W on Mo's site in free-standing monolayer MoS2 (2H) under 4% biaxial tension by r2SCAN+rVV10 → charge state with the lowest formation energy at midgap E_F 0.00 e
pair of C-on-Se defects facing each other across a suspended 2H-WSe2 monolayer by r2SCAN+rVV10 → charge state with the lowest formation energy at midgap E_F -1 e